DFT results

non-crystalline InGaZnO4, Ga atom (neighbours O at 1.81, 1.83 and 1.83 Å; nearest metal Zn at 2.54 Å; 2.81 Å from the defect) with the most spin in its sphere at an O vacancy holding one H (charge 0; as H on metal; the missing O was bonded to 1 Ga and 2 Zn; nearest metals Zn at 1.9 Å, Ga at 1.9 Å, Zn at 2.2 Å, Ga at 2.8 Å and Zn at 2.9 Å) by r2SCAN meta-GGA (remark: a learned potential made the glass; the structure isn't a minimum in HSE06; this form is never the stable one in HSE06) => net s spin on the atom (in its PAW sphere) 0.047 electrons, net p spin on the atom (in its PAW sphere) 0.091 electrons, net d spin on the atom (in its PAW sphere) 0.020 electrons